Computed values

r2SCAN meta-GGA predicts that Rh6Ga5Ge (No. 65) has an electric field gradient Vzz at Ge of -2.62 ×10²¹ V/m², a Ge quadrupolar asymmetry parameter ηQ of 0.25, a Ge quadrupolar coupling constant CQ (absolute value) of 12.4 MHz and a highest nuclear quadrupole resonance frequency of germanium of 2.06 MHz. r2SCAN meta-GGA gives La3Al2 (No. 71) an electric field gradient Vzz at Al of 1.00 ×10²¹ V/m², an Al quadrupolar asymmetry parameter ηQ of 0.54, an Al quadrupolar coupling constant CQ (absolute value) of 3.54 MHz and a highest nuclear quadrupole resonance frequency of aluminum of 1.01 MHz. r2SCAN meta-GGA gives Zr4TiSiSb2 (No. 140) an electric field gradient Vzz at Zr of 2.89 ×10²¹ V/m², a Zr quadrupolar asymmetry parameter ηQ of 0.25, a Zr quadrupolar coupling constant CQ (absolute value) of 12.3 MHz, a highest nuclear quadrupole resonance frequency of zirconium of 3.64 MHz, an electric field gradient Vzz at Ti of -3.51 ×10²¹ V/m² and a Ti quadrupolar asymmetry parameter ηQ of 0.00. r2SCAN+U+rVV10 predicts that (NH4)2VF5 (No. 62) has an electric field gradient Vzz at V of -6.84 ×10²¹ V/m², a V quadrupolar asymmetry parameter ηQ of 0.09, a V quadrupolar coupling constant CQ (absolute value) of 8.60 MHz and a highest nuclear quadrupole resonance frequency of vanadium of 1.84 MHz.